non-crystalline InGaZnO4, O atom (bonded to 3 Ga; 2.92 Å from the defect) at an O vacancy (charge 0; the missing O was bonded to 2 Ga and 1 Zn; nearest metals Ga at 2.3 Å, Zn at 2.7 Å, Ga at 3.1 Å, Ga at 3.2 Å and Zn at 3.5 Å); LAK on r²SCAN geometries (remark: such values missed their lab check; a learned potential made the glass; includes a lasting rearrangement of the glass); quadrupole coupling C_Q of ¹⁷O: 5.05 MHz
amorphous In-Ga-Zn oxide (In:Ga:Zn = 3:1:1), O atom (bonded to 1 In, 2 Ga and 1 Zn at 1.92 to 2.28 Å), defect-free, quenched sample 2; r2SCAN meta-GGA (remark: such values missed their lab check; a learned potential made the glass); quadrupole coupling C_Q of ¹⁷O: -2.25 MHz; field-gradient asymmetry η: 0.54
amorphous In-Ga-Zn oxide (In:Ga:Zn = 1:1:2), O atom (bonded to 2 In and 2 Zn; 3.03 Å from the defect) at an O vacancy holding one H (charge -1; as H on metal; the missing O was bonded to 1 In, 1 Ga and 2 Zn; nearest metals Zn at 2.1 Å, In at 2.3 Å, Zn at 2.3 Å, Ga at 2.5 Å and Ga at 3.4 Å); r2SCAN meta-GGA (remark: such values missed their lab check; a learned potential made the glass; metals trap two of the electrons, and in HSE06 such forms are almost never as stable as charge +1; includes a lasting rearrangement of the glass); quadrupole coupling C_Q of ¹⁷O: 1.87 MHz; field-gradient asymmetry η: 0.27
amorphous In-Zn-O with In:Zn = 1:2, O atom (of a hydroxyl; neighbours Zn at 1.90 Å (which has 4 O), Zn at 2.05 Å (4 O); H at 1.007 Å; 1.01 Å from the defect) at interstitial H (charge -1; as a hydroxyl; nearest metals Zn at 2.3 Å, Zn at 2.4 Å, Zn at 2.5 Å, In at 2.8 Å and Zn at 3.0 Å); r2SCAN meta-GGA (remark: such values missed their lab check; a learned potential made the glass; metals trap two of the electrons, and in HSE06 such forms are almost never as stable as charge +1; the sign means little, as η is near 1); quadrupole coupling C_Q of ¹⁷O: 3.56 MHz; field-gradient asymmetry η: 0.90
amorphous In-Ga-O with In:Ga = 1:1, O atom (bonded to 3 Ga; 2.64 Å from the defect) at interstitial H (charge +1; as a hydroxyl; nearest metals Ga at 2.5 Å, Ga at 2.7 Å, In at 2.7 Å, In at 2.7 Å and Ga at 2.8 Å); HSE06 on r²SCAN geometries (remark: such values missed their lab check; a learned potential made the glass); quadrupole coupling C_Q of ¹⁷O: 6.10 MHz
non-crystalline Ga2O3, O atom (bonded to 3 Ga at 1.83 to 1.88 Å), defect-free, melt-quenched sample 4; r²SCAN with semicore states (remark: such values missed their lab check; a learned potential made the glass); quadrupole coupling C_Q of ¹⁷O: 6.28 MHz
amorphous indium gallium zinc oxide with an atomic ratio of In:Ga:Zn = 2:2:1, O atom (bonded to 2 In and 1 Ga; 2.82 Å from the defect) at interstitial H (charge +1; as a hydroxyl; nearest metals In at 2.6 Å, In at 2.8 Å, In at 2.9 Å, In at 3.0 Å and Ga at 3.1 Å); LAK on r²SCAN geometries (remark: such values missed their lab check; a learned potential made the glass); quadrupole coupling C_Q of ¹⁷O: 4.47 MHz
amorphous In-Zn-O with In:Zn = 2:1, O atom (bonded to 3 In and 1 Zn; 2.47 Å from the defect) at interstitial H (charge -1; as H on metal; nearest metals Zn at 1.7 Å, In at 2.0 Å, Zn at 2.7 Å, In at 2.8 Å and In at 3.2 Å); HSE06 on r²SCAN geometries (remark: such values missed their lab check; a learned potential made the glass; usually not the lowest form at this charge); quadrupole coupling C_Q of ¹⁷O: 2.97 MHz